First-principles data

| formula | case | functional | remark | ⁶⁷Zn quadrupole coupling constant (C_Q) [MHz] | asymmetry parameter η of the electric field gradient tensor |
|---|---|---|---|---|---|
| amorphous InGaZnO$_4$ | Zn atom (bonded to 4 O; 3.64 Å from the defect) at an O vacancy holding two H (charge 0; as two H on metals; the missing O was bonded to 2 In, 1 Ga and 1 Zn; nearest metals Ga at 2.1 Å, In at 2.2 Å, Zn at 2.3 Å, In at 2.5 Å and Zn at 3.2 Å) | DFT-r2SCAN | such values missed their lab check; a learned potential made the glass | -21.5 | 0.80 |